DFT results

platinum dialuminide (PtAl₂) in Fm3̄m, Y_Pt defect / r2SCAN (remark: not checked against measurements) / heat of solution of yttrium (references: bulk Y and bulk Pt) 3.46 eV
reactant complex of the gas-phase abstraction Ru(cymene)(chd) + CH3 → Ru(cyclo[C(CH(CH3)2)CHCHC(CH2)CHCH])(chd) + CH4, doublet; chd: 1,3-cyclohexadiene, cymene: p-cymene / PBE0-D3(BJ)//ωB97X-D3(BJ) (remark: not checked against measurements) / ΔH_298 with respect to the isolated reactants -5.0 kJ/mol
ferroelectric orthorhombic hafnium(IV) oxide, Ti_Hf–Si_Hf complex, charge -3, spin 3/2, about C1 symmetry, nucleus: O with 1 Si at 1.67 Å, 1 Hf at 2.11 Å and 1 Ti at 2.20 Å, 2.2 Å from the atom with the most spin / r²SCAN on HSE06 geometries (remark: a state with opposed spins is lower; the ground state is unsure; the electron may be partly the host's own) / site spin magnetisation (Voronoi-cell integration) 0.085 electrons
unpassivated germanium (100) in the p(2×2) tilted-dimer structure, adsorbed product of the step AlMe3 → AlMe2* + Me*, coverage 0.78 per nm² / r²SCAN on r²SCAN+rVV10 geometries (remark: the product may have lower forms) / adsorbate-induced vacuum level shift relative to the adsorbate-free surface -0.12 eV